Calculated properties

Task: estimate the DFT-r2SCAN result for the Cu₄Pt (001) surface in Immm (6.6 Å thick layer) (remark: doubtful: it includes the strain energy of another functional's geometry).
Answer: surface energy σ 1.9 J/m^2

Task: estimate the DFT-PBE result for the AlSb₂Sc (112̄0) surface in R3m (8.9 Å thick layer) (remark: doubtful: the cells may differ in a second way, such as a distortion that only some of them made, so their differences needn't come from the stated change).
Answer: surface energy σ 0.4 J/m^2

Q: What does MACE-MPA-0 (machine-learned potential) give for the (110) surface of orthorhombic tridymite (SiO2) in C2221 (4.4 Å film)?
A: The surface energy σ is 0.6 J/m^2.
As measured, SiO2 (phase not stated) has a mean surface energy of 0.2577 J/m² (powder, filler surface in air, sum of dispersion and polar components, gravimetric wetting measurement).

Task: estimate the DFT (LDA) result for the CGe₂Si (112̄0) surface in R3m (3.5 Å thick layer).
Answer: surface energy σ 0.8 J/m^2

Task: estimate the DFT-PBE result for the rock-salt NTi (001) surface (12.7 Å thick layer).
Answer: surface energy σ 1.2 J/m^2

Task: estimate the DFT (LDA) result for the (11-20) surface of CdPbSTe in R3m (6.3 Å film) (remark: doubtful: it includes the strain energy of another functional's geometry).
Answer: surface energy σ 0.4 J/m^2

Task: estimate the DFT-PBEsol result for the (110) surface of B2 ScCd in Pm-3m (14.8 Å film).
Answer: surface energy σ 1.3 J/m^2

Task: estimate the DFT-PBEsol result for the PtSi₂Ti (100) surface in Pmn2₁ (8.0 Å thick layer).
Answer: surface energy σ 1.3 J/m^2

Q: What does DFT-PBE give for the CuP₃Si₂ (112̄0) surface in P3m1 (3.7 Å thick layer)?
A: The surface energy σ is 0.4 J/m^2.

Q: What does PET-OMat-S+D3(BJ) (machine-learned potential) give for the BeCdSSe (112̄0) surface in R3m (5.8 Å thick layer)?
A: The surface energy σ is 0.6 J/m^2.

Q: What does PBE+D4 give for the LaO (110) surface in Fm3̄m (9.0 Å thick layer) (remark: doubtful: it includes the strain energy of another functional's geometry)?
A: The surface energy σ is 1.6 J/m^2.

Task: estimate the DFT (LDA) result for the BaCO₃ (112̄0) surface in R3m (10.8 Å thick layer) (remark: doubtful: it includes the strain energy of another functional's geometry).
Answer: surface energy σ 0.6 J/m^2

Task: estimate the vdW-DF-cx result for the PtRu (112̄0) surface in P6̄m2 (8.2 Å thick layer) (remark: doubtful: it includes the strain energy of another functional's geometry).
Answer: surface energy σ 2.9 J/m^2

Q: What does PET-OMat-S (machine-learned potential) give for the (010) surface of CoAs2 in P21/c (5.8 Å film)?
A: The surface energy σ is 1.1 J/m^2.

Q: What does DFT-PBE give for the C₂CoY (010) surface in Amm2 (4.5 Å thick layer)?
A: The surface energy σ is 2.2 J/m^2.

Q: What does DFT-PBEsol give for the BiTaTe₄ (100) surface in Pmn2₁ (7.7 Å thick layer)?
A: The surface energy σ is 0.3 J/m^2.